Computed values

compound & method & interface energy [J/m²] \\
\hline
Cr3Si/Si(111) interface, with interfacial Ir & r2SCAN & 1.03 \\
ZrCu5/6H-SiC(0001) interface & r2SCAN & 1.44 \\